{"compound": "MnP-type PW", "space_group": "Pnma", "method": "MS0", "density of states within about 0.2 eV of the Fermi level [states/eV per atom]": 0.368}